First-principles data

| Crystal | Space group | Case | measured | Method | Remark | Result |
|---|---|---|---|---|---|---|
| OPtSe | P3m1 | - | - | r2SCAN+rVV10 | - | shear modulus (Hill average) 50.44 GPa; Young's modulus (Hill average) 127.8 GPa; elastic constant C11 248.3 GPa; elastic constant C12 84.17 GPa; elastic constant C13 54.31 GPa; elastic constant C33 80.71 GPa |
| HfTi4N5 | R-3m | Zr substituting for Hf, 1 in 4 | - | PET-OMAD-S (machine-learned potential) | - | substitution energy 0.04 eV |
| In6PAs5 | P3m1 | - | - | PBE0 | - | calculated widest gap near the Fermi level 1.106 eV; calculated gap between filled and empty levels 1.106 eV |
| F6GeKRb | P3m1 | (11-20) face, 5.9 Å film | - | PBE | - | surface energy 0.28 J/m² |
| TiMoAl6 | C2/m | - | - | r2SCAN | - | lattice constant a 9.236 Å; lattice constant b 3.776 Å; lattice constant c 7.627 Å |
| LaIn3 | R-3m | - | - | PBE | - | density of states within about 0.4 eV of the Fermi level 0.513 states/eV per atom |
| Ag5AuPt6 | I4/mmm | - | - | PBEsol | doubtful | density of states within about 0.4 eV of the Fermi level 0.746 states/eV per atom |
| wurtzite mercury sulfide | - | (10-10) face, 3.7 Å film | HgS (phase not stated): ionisation energy = 5.9 eV (photoelectric threshold) | PBE | - | ionization energy 5.48 eV |